Si(100)-(2×1), with one Cl on each dimer atom, C atom (in CH3; bonded to 3 H, and to Si of the surface) of reacted AlMeCl2 (split into AlCl3 (with Cl from the slab, with no bond to the surface) and CH3 (on Si)), coverage 0.85 per nm²
functional: r²SCAN+rVV10
remark: other products may be lower
r(C-H): 1.09 angstrom
bond length between adsorbate C and surface Si: 1.90 angstrom
height h above the top non-H atom of the adsorbate-free slab: -0.1 angstrom

wurtzite ZnO(10-10) fluorinated to 11.9 F/nm², C atom (in C2H6Al; bonded to 3 H and Al) of reacted AlMe2Cl (split into C2H6Al (on F, O and Zn) and Cl (on Zn)), coverage 0.75 per nm²
functional: r²SCAN+rVV10
remark: the surface is metastable, as it has a lower form; other products may be lower
r(C-H): 1.09 angstrom
r(C-Al): 1.93 angstrom
height h above the top non-H atom of the adsorbate-free slab: 1.7 angstrom

bare Pt(111) surface, C atom (in C2H5; bonded to 2 H and C, and to Pt of the surface) of the adsorbed product of the step ZnEt2 → ZnEt* + Et*, coverage 0.94 per nm²
functional: r²SCAN+rVV10
remark: the program warned about the relaxation's electronic state; the product may have lower forms
r(C-H): 1.09 angstrom
interatomic distance between bonded C atoms: 1.51 angstrom
bond length between adsorbate C and surface Pt: 2.07 angstrom
height h above the top non-H atom of the adsorbate-free slab: 2.3 angstrom

bare anatase TiO2(101), C atom (bonded to 3 H and C; one of 4 alike) of intact adsorbed SiH3(NiPr2), coverage 0.86 per nm²
functional: r²SCAN+rVV10
r(C-H): 1.09 angstrom
interatomic distance between bonded C atoms: 1.53 angstrom
height h above the top non-H atom of the adsorbate-free slab: 5.2 angstrom

bare W(110) surface, C atom (bonded to H and 2 C, and to 2 W of the surface; C-C 1.44 to 1.46 Å, C-surface W 2.54 to 2.62 Å) of intact adsorbed benzotriazole, coverage 0.88 per nm²
functional: r²SCAN+rVV10
r(C-H): 1.08 angstrom
height h above the top non-H atom of the adsorbate-free slab: 2.3 angstrom

hydroxylated monoclinic ZrO2 (-111) facet with 4.5 μ-OH groups per nm², C atom (bonded to H, 2 C and Ru; one of 4 alike) of intact adsorbed tricarbonyl(1,3-cyclohexadiene)ruthenium, coverage 0.75 per nm²
functional: r²SCAN+rVV10
r(C-H): 1.09 angstrom
shortest C–C bond length: 1.43 angstrom
largest bond length d(C–C): 1.51 angstrom
r(C-Ru): 2.24 angstrom
height h above the top non-H atom of the adsorbate-free slab: 3.9 angstrom

hydrogen-passivated Ge(100)-2×1 surface with a single H on every dimer atom, C atom (in C2H5Zn; bonded to 3 H and C) of the adsorbed product of the step Ge-H* + ZnEt2 → Ge-ZnEt* + C2H6, coverage 0.78 per nm²
functional: r²SCAN+rVV10
remark: the product may have lower forms
r(C-H): 1.09 angstrom
interatomic distance between bonded C atoms: 1.53 angstrom
height h above the top non-H atom of the adsorbate-free slab: 3.3 angstrom

bare β-Si3N4(0001), C atom (bonded to H and 2 C) of intact adsorbed Pt(MeCp)Me3, coverage 0.67 per nm²
functional: r²SCAN+rVV10
remark: the surface is metastable, as it has a lower form; partly dissociated, with a bond stretched by over 18%; at best metastable, as a reacted form is lower
r(C-H): 1.08 angstrom
shortest C–C bond length: 1.36 angstrom
largest bond length d(C–C): 1.49 angstrom
height h above the top non-H atom of the adsorbate-free slab: 2.5 angstrom

bare, unpassivated (100) MgO, C atom (bonded to H, 2 C and Co; one of 5 alike) of intact adsorbed CoCp(CO)2, coverage 0.71 per nm²
functional: r²SCAN+rVV10
r(C-H): 1.08 angstrom
shortest C–C bond length: 1.40 angstrom
largest bond length d(C–C): 1.44 angstrom
r(C-Co): 2.09 angstrom
height h above the top non-H atom of the adsorbate-free slab: 5.1 angstrom

hydroxylated α-Al2O3(1-102) surface with 4.1 terminal and 4.1 bridging OH groups per nm², C atom (bonded to 3 H and C) of intact adsorbed EtSH, coverage 0.82 per nm²
functional: r²SCAN+rVV10
remark: at best metastable, as a reacted form is lower
r(C-H): 1.09 angstrom
interatomic distance between bonded C atoms: 1.52 angstrom
height h above the top non-H atom of the adsorbate-free slab: 2.3 angstrom

bare Ni(111) surface, C atom (in C2H5Zn; bonded to 2 H, C and Zn) of the adsorbed product of the step ZnEt2 → ZnEt* + Et*, coverage 1.20 per nm²
functional: r²SCAN+rVV10
remark: the product may have lower forms
r(C-H): 1.09 angstrom
interatomic distance between bonded C atoms: 1.53 angstrom
r(C-Zn): 1.96 angstrom
height h above the top non-H atom of the adsorbate-free slab: 3.9 angstrom

bare Al(111), C atom (in C6H5CoO; bonded to H, 2 C and Co; one of 5 alike) of the adsorbed product of the step CoCp(CO)2 → Co(C5H5)(CO)* + CO*, coverage 0.91 per nm²
functional: r²SCAN+rVV10
remark: the product may have lower forms
r(C-H): 1.08 angstrom
shortest C–C bond length: 1.41 angstrom
largest bond length d(C–C): 1.44 angstrom
r(C-Co): 2.10 angstrom
height h above the top non-H atom of the adsorbate-free slab: 4.1 angstrom